Calculations on a 2D slab of Ga2Se2Te with GGA-PBE yield an average DOS within approximately ±0.2 eV of the Fermi level of 0.295 states/eV per atom.